Simulation summary

substitutional Zn on the Cu sublattice at the (211) twin boundary in θ-CuAl2, 1 solute atom per 0.74 nm²; RPBE (remark: not checked against measurements); segregation energy from a substitutional site in bulk CuAl2 (negative if bound) (most stable site): -0.17 eV